Cr1 Mn2 Ni1 (#225) was studied in DFT (r2SCAN), where its mean carrier speed at the Fermi energy equals 1.897 10⁵ m/s.